Simulation summary

HSE06 predicts that ordered HgSe0.5Te0.5 in Pmmn, no. 59 (remark: doubtful) has a density of states within about 0.2 eV of the Fermi level of 0.379 states/eV per atom.

GGA-PBEsol gives CaMgAgAuGa in C2221, no. 20 a density of states within about 0.2 eV of the Fermi level of 0.460 states/eV per atom.

GGA-PBEsol gives δ′-NbN in P63/mmc (-0.75% uniaxial strain along [1-100]) a density of states within about 0.2 eV of the Fermi level of 0.203 states/eV per atom, a mean Fermi velocity of 4.684 10⁵ m/s, an energy relative to the unstrained cell of 0.943 meV/atom and a uniaxial stress, positive in tension of -3.954 GPa.

GGA-PBEsol gives titanium zirconium germanide (TiZrGe) in P4/nmm, no. 129 (remark: doubtful: the average over energy may be far from the value at the Fermi level itself, and can even change the other way) a density of states within about 0.2 eV of the Fermi level of 0.766 states/eV per atom.

GGA-PBEsol predicts that intermetallic Y2ZnIn in P4/mmm, no. 123 (-1.2% uniaxial strain along [001]) has a density of states within about 0.2 eV of the Fermi level of 0.721 states/eV per atom, a mean Fermi velocity of 3.069 10⁵ m/s, an energy relative to the unstrained cell of 0.385 meV/atom and a uniaxial stress, positive in tension of -0.621 GPa.

GGA-PBEsol predicts that intermetallic SrCo2Ga2 in I4/mmm, no. 139 has a density of states within about 0.2 eV of the Fermi level of 0.422 states/eV per atom, a shear modulus (Hill average) of 38.26 GPa, a Young's modulus (Hill average) of 97.45 GPa, an elastic constant C11 of 144.9 GPa, an elastic constant C12 of 42.87 GPa and an elastic constant C13 of 50.95 GPa.

BLYP gives intermetallic Pd3In in Pmmn, no. 59 a density of states within about 0.2 eV of the Fermi level of 0.371 states/eV per atom.

HSE12s predicts that CaAuZn2Pb in I4mm has a density of states within about 0.2 eV of the Fermi level of 0.395 states/eV per atom.

LAK gives Ba2Au in Amm2 a density of states within about 0.2 eV of the Fermi level of 0.834 states/eV per atom and a mean Fermi velocity of 3.676 10⁵ m/s.

AM05 gives SrCaPt3Zn in R3m a density of states within about 0.2 eV of the Fermi level of 0.289 states/eV per atom.

BLYP+SOC predicts that intermetallic PtNi5 in P4/mmm, no. 123 (on the lattice of CoNi5) has a density of states within about 0.2 eV of the Fermi level of 1.537 states/eV per atom, a largest spin moment on one atom of 0.612 μB and a largest orbital moment on one atom, in size of 0.052 μB.

r²SCAN predicts that A15 V3Au in Pm-3n, no. 223 (-1.2% biaxial strain in the (001) plane) (remark: doubtful: the average over energy may be far from the value at the Fermi level itself, and can even change the other way) has a density of states within about 0.2 eV of the Fermi level of 1.612 states/eV per atom.